Simulation summary

Compound  System  Functional  Remark  Initial-state Ga 1s binding energy relative to the average for gallium in the defect-free film [eV]  ΔEB(Ga 1s, initial state) with respect to the same site in the defect-free cell [eV]
non-crystalline InGaZnO4  Ga atom (bonded to 4 O; 3.49 Å from the defect) at an O vacancy holding one H (charge -1; as H on metal; the missing O was bonded to 1 Ga and 2 Zn; nearest metals Ga at 1.8 Å, Zn at 2.1 Å, In at 2.5 Å, Zn at 3.0 Å and Zn at 3.4 Å)  r2SCAN  not checked against measurements; a learned potential made the glass; metals trap two of the electrons, and in HSE06 such forms are almost never as stable as charge +1; includes a lasting rearrangement of the glass; without the cell's charged background, about 0.2 eV higher per unit of positive charge; with the core hole its sign may differ  0.20  -0.05
amorphous In-Ga mixed oxide with a molar In-to-Ga ratio of 3:1  Ga atom (bonded to 5 O; to 4 O without the defect; 3.53 Å from the defect) at an O vacancy holding one H (charge +1; as H on metal; the missing O was bonded to 3 In and 1 Ga; nearest metals In at 2.0 Å, In at 2.2 Å, In at 2.3 Å, Ga at 2.9 Å and In at 3.7 Å)  r2SCAN  not checked against measurements; a learned potential made the glass; without the cell's charged background, about 0.2 eV higher per unit of positive charge; with the core hole its sign may differ  0.60  -0.01
amorphous In-Ga-Zn oxide (In:Ga:Zn = 2:2:1)  Ga atom (bonded to 4 O; 2.76 Å from the defect) at interstitial H (charge -1; as a hydroxyl; nearest metals Ga at 2.3 Å, Ga at 2.8 Å, In at 2.9 Å, Zn at 2.9 Å and In at 3.3 Å)  r2SCAN  not checked against measurements; a learned potential made the glass; metals trap two of the electrons, and in HSE06 such forms are almost never as stable as charge +1; includes a lasting rearrangement of the glass; without the cell's charged background, about 0.2 eV higher per unit of positive charge; with the core hole its sign may differ  0.16  0.15
amorphous Ga-Zn mixed oxide with a molar Ga-to-Zn ratio of 1:1  Ga atom (bonded to 4 O; 2.57 Å from the defect) at an O vacancy holding two H (charge +2; as one H on metal and a hydroxyl; the missing O was bonded to 2 Ga and 1 Zn; nearest metals Ga at 1.7 Å, Ga at 2.1 Å, Zn at 2.2 Å, Zn at 3.3 Å and Zn at 3.5 Å)  r2SCAN  not checked against measurements; a learned potential made the glass; without the cell's charged background, about 0.2 eV higher per unit of positive charge; with the core hole its sign may differ  0.35  0.17
non-crystalline Ga2O3  Ga atom (bonded to 4 O; 3.91 Å from the defect) at interstitial H (charge +1; as a hydroxyl; nearest metals Ga at 2.4 Å, Ga at 2.5 Å, Ga at 2.6 Å, Ga at 2.6 Å and Ga at 2.7 Å)  r2SCAN  not checked against measurements; a learned potential made the glass; without the cell's charged background, about 0.2 eV higher per unit of positive charge; with the core hole its sign may differ  0.07  0.02
amorphous In-Ga-Zn oxide (In:Ga:Zn = 1:1:2)  Ga atom (bonded to 4 O; 2.66 Å from the defect) at interstitial H (charge +1; as a hydroxyl; nearest metals Ga at 2.5 Å, Zn at 2.6 Å, Zn at 2.6 Å, Ga at 2.7 Å and In at 2.7 Å)  r2SCAN  not checked against measurements; a learned potential made the glass; without the cell's charged background, about 0.2 eV higher per unit of positive charge; with the core hole its sign may differ  -0.14  0.12
amorphous In-Ga-Zn oxide (In:Ga:Zn = 4:2:3)  Ga atom (bonded to 4 O; 3.76 Å from the defect) at an O vacancy holding one H (charge +1; as H on metal; the missing O was bonded to 2 In and 2 Zn; nearest metals In at 2.0 Å, Zn at 2.2 Å, In at 2.3 Å, Zn at 2.6 Å and In at 3.4 Å)  r2SCAN  not checked against measurements; a learned potential made the glass; without the cell's charged background, about 0.2 eV higher per unit of positive charge; with the core hole its sign may differ  -0.28  0.07
amorphous In-Ga-Zn oxide (In:Ga:Zn = 1:2:1)  Ga atom (bonded to 5 O; 3.61 Å from the defect) at an O vacancy holding one H (charge +1; as H on metal; the missing O was bonded to 1 Ga and 3 Zn; nearest metals Zn at 1.7 Å, Zn at 1.9 Å, Zn at 2.1 Å, Ga at 2.7 Å and In at 3.5 Å)  r2SCAN  not checked against measurements; a learned potential made the glass; without the cell's charged background, about 0.2 eV higher per unit of positive charge; with the core hole its sign may differ  -0.24  0.04
amorphous In-Ga mixed oxide with a molar In-to-Ga ratio of 1:2  Ga atom (bonded to 6 O; 3.71 Å from the defect) at an O vacancy holding one H (charge -1; as H on metal; the missing O was bonded to 2 In and 1 Ga; nearest metals Ga at 1.5 Å, In at 2.0 Å, In at 2.4 Å, Ga at 3.0 Å and Ga at 3.4 Å)  r2SCAN  not checked against measurements; a learned potential made the glass; metals trap two of the electrons, and in HSE06 such forms are almost never as stable as charge +1; without the cell's charged background, about 0.2 eV higher per unit of positive charge; with the core hole its sign may differ  -0.41  0.00
amorphous Ga-Zn oxide (Ga:Zn = 2:1)  Ga atom (bonded to 4 O; 4.00 Å from the defect) at an O vacancy holding two H (charge 0; as two H on metals; the missing O was bonded to 3 Ga; nearest metals Ga at 1.6 Å, Ga at 2.2 Å, Ga at 3.1 Å, Zn at 3.2 Å and Ga at 3.3 Å)  r2SCAN  not checked against measurements; a learned potential made the glass; with the core hole its sign may differ  0.61  -0.08
amorphous In-Ga mixed oxide with a molar In-to-Ga ratio of 1:1  Ga atom (bonded to 5 O; 3.58 Å from the defect) at an O vacancy holding one H (charge +1; as H on metal; the missing O was bonded to 1 In and 2 Ga; nearest metals Ga at 1.8 Å, Ga at 2.2 Å, In at 2.5 Å, Ga at 2.8 Å and In at 3.6 Å)  r2SCAN  not checked against measurements; a learned potential made the glass; without the cell's charged background, about 0.2 eV higher per unit of positive charge; with the core hole its sign may differ  -0.30  -0.02
amorphous In-Ga mixed oxide with a molar In-to-Ga ratio of 1:5  Ga atom (bonded to 4 O; 2.55 Å from the defect) at interstitial H (charge +1; as a hydroxyl; nearest metals Ga at 2.3 Å, Ga at 2.4 Å, Ga at 2.5 Å, In at 3.1 Å and In at 3.2 Å)  r2SCAN  not checked against measurements; a learned potential made the glass; without the cell's charged background, about 0.2 eV higher per unit of positive charge; with the core hole its sign may differ  0.17  0.14
amorphous 1:3:2 indium-gallium-zinc oxide  Ga atom (bonded to 5 O; 3.40 Å from the defect) at an O vacancy (charge +2; the missing O was bonded to 2 In and 1 Zn; nearest metals In at 2.2 Å, In at 2.5 Å, Zn at 2.7 Å, Ga at 3.4 Å and Ga at 3.5 Å)  r2SCAN  not checked against measurements; a learned potential made the glass; includes a lasting rearrangement of the glass; without the cell's charged background, about 0.2 eV higher per unit of positive charge; with the core hole its sign may differ  0.30  0.38
amorphous 2:3:1 indium-gallium-zinc oxide  Ga atom (bonded to 5 O; 2.56 Å from the defect) at interstitial H (charge -1; as a hydroxyl; nearest metals Zn at 2.5 Å, Ga at 2.5 Å, Ga at 2.6 Å, Ga at 2.8 Å and Ga at 3.2 Å)  r2SCAN  not checked against measurements; a learned potential made the glass; metals trap two of the electrons, and in HSE06 such forms are almost never as stable as charge +1; without the cell's charged background, about 0.2 eV higher per unit of positive charge; with the core hole its sign may differ  0.02  0.21
amorphous 2:1:3 indium-gallium-zinc oxide  Ga atom (bonded to 4 O; 3.43 Å from the defect) at an O vacancy (charge +2; the missing O was bonded to 2 In, 1 Ga and 1 Zn; nearest metals In at 2.2 Å, Ga at 2.3 Å, In at 2.3 Å, Zn at 2.9 Å and Zn at 3.4 Å)  r2SCAN  not checked against measurements; a learned potential made the glass; includes a lasting rearrangement of the glass; without the cell's charged background, about 0.2 eV higher per unit of positive charge; with the core hole its sign may differ  0.10  0.23
amorphous In-Ga mixed oxide with a molar In-to-Ga ratio of 2:1  Ga atom (bonded to 4 O; 2.31 Å from the defect) at interstitial H (charge +1; as a hydroxyl; nearest metals Ga at 2.3 Å, Ga at 2.5 Å, In at 2.7 Å, In at 3.1 Å and In at 3.3 Å)  r2SCAN  not checked against measurements; a learned potential made the glass; includes a lasting rearrangement of the glass; without the cell's charged background, about 0.2 eV higher per unit of positive charge; with the core hole its sign may differ  -0.14  -0.14
amorphous 1:4:1 indium-gallium-zinc oxide  Ga atom (bonded to 5 O; 3.45 Å from the defect) at interstitial H (charge -1; as a hydroxyl; nearest metals Ga at 2.4 Å, Ga at 2.5 Å, Ga at 2.9 Å, In at 3.1 Å and Ga at 3.3 Å)  r2SCAN  not checked against measurements; a learned potential made the glass; metals trap two of the electrons, and in HSE06 such forms are almost never as stable as charge +1; without the cell's charged background, about 0.2 eV higher per unit of positive charge; with the core hole its sign may differ  -0.45  -0.03
amorphous 5:1:6 indium-gallium-zinc oxide  Ga atom (neighbours O at 1.77, 1.82 and 1.83 Å; H at 1.67 Å; nearest metal Zn at 2.86 Å; 1.67 Å from the defect) at an O vacancy holding one H (charge -1; as H on metal; the missing O was bonded to 1 In, 1 Ga and 2 Zn; nearest metals Zn at 1.9 Å, Ga at 1.9 Å, In at 2.2 Å, Zn at 2.3 Å and Zn at 3.4 Å)  r2SCAN  not checked against measurements; a learned potential made the glass; it may ionize in a larger cell; metals trap two of the electrons, and in HSE06 such forms are almost never as stable as charge +1; without the cell's charged background, about 0.2 eV higher per unit of positive charge; with the core hole its sign may differ  0.07  0.24
amorphous In-Ga-Zn oxide (In:Ga:Zn = 1:1:4)  Ga atom (bonded to 4 O; 3.69 Å from the defect) at an O vacancy holding one H (charge -1; as H on metal; the missing O was bonded to 1 In, 1 Ga and 1 Zn; nearest metals Ga at 2.0 Å, In at 2.1 Å, Zn at 2.4 Å, In at 3.2 Å and Zn at 3.5 Å)  r2SCAN  not checked against measurements; a learned potential made the glass; it may ionize in a larger cell; metals trap two of the electrons, and in HSE06 such forms are almost never as stable as charge +1; without the cell's charged background, about 0.2 eV higher per unit of positive charge; with the core hole its sign may differ  0.47  0.06
amorphous In-Ga-Zn oxide (In:Ga:Zn = 4:1:1)  Ga atom (bonded to 4 O; to 5 O without the defect; 3.73 Å from the defect) at an O vacancy (charge 0; the missing O was bonded to 3 In and 1 Zn; nearest metals In at 1.9 Å, In at 2.0 Å, In at 2.4 Å, Zn at 2.7 Å and Ga at 3.6 Å)  r2SCAN  not checked against measurements; a learned potential made the glass; it may ionize in a larger cell; with the core hole its sign may differ  0.21  0.09
amorphous In-Ga-Zn oxide (In:Ga:Zn = 3:1:2)  Ga atom (bonded to 4 O; 3.82 Å from the defect) at an O vacancy (charge 0; the missing O was bonded to 1 In and 3 Zn; nearest metals In at 1.7 Å, Zn at 2.0 Å, Zn at 2.3 Å, Zn at 2.5 Å and Zn at 3.4 Å)  r2SCAN  not checked against measurements; a learned potential made the glass; it may ionize in a larger cell; with the core hole its sign may differ  0.17  0.21
amorphous Ga-Zn oxide (Ga:Zn = 1:2)  Ga atom (bonded to 4 O; 2.75 Å from the defect) at an O vacancy holding one H (charge -1; as H on metal; the missing O was bonded to 4 Zn; nearest metals Zn at 1.6 Å, Zn at 1.8 Å, Zn at 1.9 Å, Zn at 2.1 Å and Zn at 2.9 Å)  r2SCAN  not checked against measurements; a learned potential made the glass; it may ionize in a larger cell; metals trap two of the electrons, and in HSE06 such forms are almost never as stable as charge +1; without the cell's charged background, about 0.2 eV higher per unit of positive charge; with the core hole its sign may differ  -0.34  -0.09
amorphous 2:1:2 indium-gallium-zinc oxide  Ga atom (bonded to 4 O; 2.69 Å from the defect) at interstitial H (charge -1; as a hydroxyl; nearest metals Zn at 2.5 Å, In at 2.7 Å, Ga at 2.7 Å, Ga at 2.9 Å and Ga at 3.0 Å)  r2SCAN  not checked against measurements; a learned potential made the glass; it may ionize in a larger cell; metals trap two of the electrons, and in HSE06 such forms are almost never as stable as charge +1; includes a lasting rearrangement of the glass; without the cell's charged background, about 0.2 eV higher per unit of positive charge; with the core hole its sign may differ  0.07  -0.11
amorphous Ga-Zn mixed oxide with a molar Ga-to-Zn ratio of 1:5  Ga atom (bonded to 4 O; 3.13 Å from the defect) at interstitial H (charge -1; as H on metal; nearest metals Ga at 1.6 Å, Zn at 2.0 Å, Zn at 2.8 Å, Zn at 2.9 Å and Zn at 3.1 Å)  r2SCAN  not checked against measurements; a learned potential made the glass; usually not the lowest form at this charge; includes a lasting rearrangement of the glass; without the cell's charged background, about 0.2 eV higher per unit of positive charge; with the core hole its sign may differ  -0.26  -0.02